O out-diffusion at the Ti(0001) surface, 1.9 O atoms/nm², from the most stable subsurface site within 2.15 Å of the surface to the most stable surface site by r²SCAN+rVV10 + harmonic transition-state theory on rescaled rev-vdW-DF2 geometries and vibrations (remark: the same calculation in rev-vdW-DF2 missed its lab check; magnetic, but relaxed without spin) → base-10 logarithm of the rate constant in s⁻¹ at 200 °C 3.5, base-10 logarithm of the rate constant in s⁻¹ at 300 °C 5.2, base-10 logarithm of the rate constant in s⁻¹ at 400 °C 6.4
inward diffusion of N at the Sc-terminated ScSi(010) surface, axes c < a < b, the most weakly bound atom of an adsorbed layer of 10.3 N atoms/nm² (6 per cell), with the others left on the surface, from its most stable site on the surface to that up to 2.15 Å deep by rev-vdW-DF2 + harmonic transition-state theory (remark: not checked against measurements) → base-10 logarithm of the rate constant in s⁻¹ at 200 °C -5.1, base-10 logarithm of the rate constant in s⁻¹ at 300 °C -2.0, base-10 logarithm of the rate constant in s⁻¹ at 400 °C 0.3
H out-diffusion at the Rh(100) surface, 10.4 hydrogen atoms per square nanometre adsorbed (6 per cell), the most weakly bound one diffusing from its most stable site between 2.15 and 4.3 Å deep to its most stable site up to 2.15 Å deep, the others staying on the surface, tunnelling not included by RPBE + harmonic transition-state theory on rescaled rev-vdW-DF2 geometries and vibrations (remark: not checked against measurements; the saddle leads to a state with another adatom moved) → base-10 logarithm of the rate constant in s⁻¹ at 200 °C 7.5, base-10 logarithm of the rate constant in s⁻¹ at 300 °C 8.4, base-10 logarithm of the rate constant in s⁻¹ at 400 °C 9.0
GeO$_2$ with an amorphous structure, reaction Ge-O + HBr → Ge-Br + H-O of one molecule with one Ge-O bond, one representative site, d(Ge–O) = 1.75 Å, ∠Ge–O–Ge = 135°, attacked Ge bound to 4 O, leaving O to 2 Ge by transition-state theory on r²SCAN+rVV10 (remark: not checked against measurements; a learned potential made the glass; other bonds change too; may be several orders of magnitude too high; the highest of 2 saddles; rough, as the saddle's unstable mode wasn't resolved; the attacked bond doesn't fully break; no tunnelling or back reaction) → log10 rate coefficient (s⁻¹, molecule already at the bond, 25 °C) -7.7, log10 of the number of reactions per bond per second at 25 °C when equilibrated with the gas at 1 bar -7.8
amorphous GeS2, reaction S-S + CH3OH → S-OCH3 + H-S of one molecule with one S-S bond, at one 2.05 Å bond picked as typical, with the attacked S bonded to 1 S and 1 Ge, and the leaving S to 1 S and 1 Ge at an angle of 93° to the bond by transition-state theory on r²SCAN+rVV10 (remark: not checked against measurements; a learned potential made the glass; may be several orders of magnitude too high; the highest of 2 saddles; no tunnelling or back reaction) → log10 rate coefficient (s⁻¹, molecule already at the bond, 25 °C) -27.3, log10 of the number of reactions per bond per second at 25 °C when equilibrated with the gas at 1 bar -31.3
N diffusion toward the surface at the Si-terminated (011) face of RhSi in the MnP-type structure, in the b < a < c setting, the most weakly bound of 4 N adatoms per cell (5.1 nm⁻²), from its most stable site up to 2.15 Å beneath the surface to its most stable site on the surface, the others remaining adsorbed by r²SCAN+rVV10 + harmonic transition-state theory on rescaled rev-vdW-DF2 geometries and vibrations (remark: not checked against measurements; the saddle leads to a state with another adatom moved) → base-10 logarithm of the rate constant in s⁻¹ at 200 °C 1.1, base-10 logarithm of the rate constant in s⁻¹ at 300 °C 3.2, base-10 logarithm of the rate constant in s⁻¹ at 400 °C 4.7
Ta$_3$N$_5$ with an amorphous structure, reaction Ta-N + NH3 → Ta-NH2 + H-N of one molecule with one Ta-N bond, at one representative 2.06 Å Ta–N bond, attacked Ta coordinated by 5 N, leaving N by 4 Ta at 100°, 112° and 134° to that bond by transition-state theory on r²SCAN+rVV10 (remark: not checked against measurements; a learned potential made the glass; other bonds change too; may be several orders of magnitude too high; the search is unsure in glasses with a metal; includes the molecule's move from another atom, where it may react more easily; the attacked bond doesn't fully break; no tunnelling or back reaction) → log10 rate coefficient (s⁻¹, molecule already at the bond, 25 °C) -11.3
F ingress at the Si-terminated (110) face of Mo$_3$Si, 10.3 at./nm² of adsorbed F (7 per simulation cell), weakest-bound atom migrating from the shallower (≤ 2.15 Å) to the deeper (2.15–4.3 Å) subsurface region, most stable site in each, others as surface spectators by rev-vdW-DF2 + harmonic transition-state theory (remark: not checked against measurements) → base-10 logarithm of the rate constant in s⁻¹ at 200 °C 12.3, base-10 logarithm of the rate constant in s⁻¹ at 300 °C 12.4, base-10 logarithm of the rate constant in s⁻¹ at 400 °C 12.5
La$_2$Si$_2$O$_7$ with an amorphous structure, reaction Si-O + HCl → Si-Cl + H-O of one molecule with one Si-O bond, for a representative 1.69 Å bond between the Si under attack (bound to 4 O) and the leaving-group O (bound to 2 Si and 1 La, at 90° and 135° to the bond) by transition-state theory on r²SCAN+rVV10 (remark: not checked against measurements; a learned potential made the glass; other bonds change too; may be several orders of magnitude too high; the search is unsure in glasses with a metal; the highest of 3 saddles; includes the molecule's move from another atom, where it may react more easily; leaves out any barrier to the bond's final parting; no tunnelling or back reaction) → log10 rate coefficient (s⁻¹, molecule already at the bond, 25 °C) 11.0
Al$_2$SiO$_5$ with an amorphous structure, reaction Al-O + H2 → Al-H + H-O of one molecule with one Al-O bond, scission of a representative 1.74 Å bond, with 4 O around the attacked aluminum and 3 Al around the leaving oxygen, whose other bonds lie 100° and 129° from it by transition-state theory on r²SCAN+rVV10 (remark: not checked against measurements; a learned potential made the glass; other bonds change too; the search is unsure in glasses with a metal; the attacked bond doesn't fully break; a higher saddle may lie on the way; no tunnelling or back reaction) → log10 rate coefficient (s⁻¹, molecule already at the bond, 400 °C) 2.0, log10 of the number of reactions per bond per second at 400 °C when equilibrated with the gas at 1 bar -13.6, log10 rate coefficient (s⁻¹, molecule already at the bond, 900 °C) 6.4, log10 of the number of reactions per bond per second at 900 °C when equilibrated with the gas at 1 bar -5.2
inward diffusion of H at the Co/Si-terminated CoSi2(110) surface, the most weakly bound atom of an adsorbed layer of 9.9 H atoms/nm² (8 per cell), with the others left on the surface, from its most stable site up to 2.15 Å deep to that 2.15 to 4.3 Å deep, no tunneling by BEEF-vdW + harmonic transition-state theory on rescaled rev-vdW-DF2 geometries and vibrations (remark: not checked against measurements) → base-10 logarithm of the rate constant in s⁻¹ at 200 °C 10.3, base-10 logarithm of the rate constant in s⁻¹ at 300 °C 10.8, base-10 logarithm of the rate constant in s⁻¹ at 400 °C 11.1
F diffusion toward the bulk at the Ni-terminated (100) face of δ-phase Ni$_2$Si, cell axes with b < a < c, weakest-bound atom of 9.6 F/nm² adsorbed (5 per cell), the other adatoms kept on the surface, from the most stable surface site into the most stable site within the top 2.15 Å by RPBE + harmonic transition-state theory on rescaled rev-vdW-DF2 geometries and vibrations (remark: not checked against measurements; the layer reconstructs the surface, and other reconstructions may be lower; metastable, as a structure with another adatom moved lies lower; the saddle leads to a state with another adatom moved) → base-10 logarithm of the rate constant in s⁻¹ at 200 °C -16.6, base-10 logarithm of the rate constant in s⁻¹ at 300 °C -11.4, base-10 logarithm of the rate constant in s⁻¹ at 400 °C -7.8
amorphous SiOₓ with x = 1.5 (modelled as Si44O66), reaction Si-O + H2 → Si-H + H-O of one molecule with one Si-O bond, at one 1.63 Å bond picked as typical, with the attacked Si bonded to 3 O and 1 Si, and the leaving O to 2 Si at an angle of 146° to the bond by transition-state theory on r²SCAN+rVV10 (remark: not checked against measurements; the glass is a bond-switching model; may be several orders of magnitude too high; no tunnelling or back reaction) → log10 rate coefficient (s⁻¹, molecule already at the bond, 25 °C) -38.5, log10 of the number of reactions per bond per second at 25 °C when equilibrated with the gas at 1 bar -41.4
C out-diffusion at the Mo(100) surface, 1.3 C atoms/nm², from the most stable subsurface site within 2.15 Å of the surface to the most stable surface site by r²SCAN+rVV10 + harmonic transition-state theory on rescaled rev-vdW-DF2 geometries and vibrations (remark: the same calculation in rev-vdW-DF2 missed its lab check) → base-10 logarithm of the rate constant in s⁻¹ at 200 °C -10.6, base-10 logarithm of the rate constant in s⁻¹ at 300 °C -6.5, base-10 logarithm of the rate constant in s⁻¹ at 400 °C -3.5
inward hopping of H atoms at the TiSi(210) surface with Si/Ti termination, axes b < c < a, 1.0 H atoms/nm², from its most stable site on the surface to that up to 2.15 Å deep, no tunneling by r²SCAN+rVV10 + harmonic transition-state theory on rescaled rev-vdW-DF2 geometries and vibrations (remark: not checked against measurements) → base-10 logarithm of the rate constant in s⁻¹ at 200 °C 7.1, base-10 logarithm of the rate constant in s⁻¹ at 300 °C 8.1, base-10 logarithm of the rate constant in s⁻¹ at 400 °C 8.9
La$_2$O$_3$ with an amorphous structure, reaction La-O + H2 → La-H + H-O of one molecule with one La-O bond, scission of a representative 2.41 Å bond, with 7 O around the attacked lanthanum and 3 La around the leaving oxygen, whose other bonds lie 104° and 122° from it by transition-state theory on r²SCAN+rVV10 (remark: not checked against measurements; a learned potential made the glass; other bonds change too; may be several orders of magnitude too high; the search is unsure in glasses with a metal; the attacked bond doesn't fully break; the product is barely a minimum; no tunnelling or back reaction) → log10 rate coefficient (s⁻¹, molecule already at the bond, 25 °C) 6.6
O diffusion toward the bulk at the Ru(0001) surface, O_ads → O_sub for the weakest-bound of 6 adatoms per cell (10.5 atoms nm⁻²), minimum-energy sites, subsurface site taken within the first 2.15 Å, coadsorbates staying on the surface by r²SCAN+rVV10 + harmonic transition-state theory on rescaled rev-vdW-DF2 geometries and vibrations (remark: not checked against measurements) → base-10 logarithm of the rate constant in s⁻¹ at 200 °C -28.4, base-10 logarithm of the rate constant in s⁻¹ at 300 °C -21.2, base-10 logarithm of the rate constant in s⁻¹ at 400 °C -16.1
F ingress at the Si-terminated (011) face of IrSi, axis setting b < a < c, 1.3 F atoms nm⁻², from the most stable adsorption site to that in the 0–2.15 Å depth window by rev-vdW-DF2 + harmonic transition-state theory (remark: not checked against measurements; the saddle leads to a state with a displaced host atom) → base-10 logarithm of the rate constant in s⁻¹ at 200 °C -46.8, base-10 logarithm of the rate constant in s⁻¹ at 300 °C -36.5, base-10 logarithm of the rate constant in s⁻¹ at 400 °C -29.2
outward diffusion of S at the Cu(100) surface, 1.7 S atoms/nm², from its most stable site 2.15 to 4.3 Å deep to that on the surface by BEEF-vdW + harmonic transition-state theory on rescaled rev-vdW-DF2 geometries and vibrations (remark: not checked against measurements; the saddle leads to a state with a displaced host atom) → base-10 logarithm of the rate constant in s⁻¹ at 200 °C 12.1, base-10 logarithm of the rate constant in s⁻¹ at 300 °C 12.2, base-10 logarithm of the rate constant in s⁻¹ at 400 °C 12.3
inward diffusion of C at the Si-terminated C49-TiSi2(021) surface, axes a < c < b, 1.2 C atoms/nm², from its most stable site on the surface to that up to 2.37 Å deep by r²SCAN+rVV10 + harmonic transition-state theory on rescaled rev-vdW-DF2 geometries and vibrations (remark: not checked against measurements; the real surface would probably be partly covered by its own adatoms) → base-10 logarithm of the rate constant in s⁻¹ at 200 °C -5.9, base-10 logarithm of the rate constant in s⁻¹ at 300 °C -2.6, base-10 logarithm of the rate constant in s⁻¹ at 400 °C -0.3
HfSiO$_4$ with an amorphous structure, reaction Hf-O + H2S → Hf-SH + H-O of one molecule with one Hf-O bond, one typical site: 2.07 Å bond, attacked Hf with 6 O neighbors, leaving O with 1 Si and 2 Hf neighbors, angles to the bond 100° and 141° by transition-state theory on r²SCAN+rVV10 (remark: not checked against measurements; a learned potential made the glass; the search is unsure in glasses with a metal; the attacked bond doesn't fully break; no tunnelling or back reaction) → log10 rate coefficient (s⁻¹, molecule already at the bond, 400 °C) 8.8, log10 of the number of reactions per bond per second at 400 °C when equilibrated with the gas at 1 bar -9.4, log10 rate coefficient (s⁻¹, molecule already at the bond, 900 °C) 10.6, log10 of the number of reactions per bond per second at 900 °C when equilibrated with the gas at 1 bar -3.4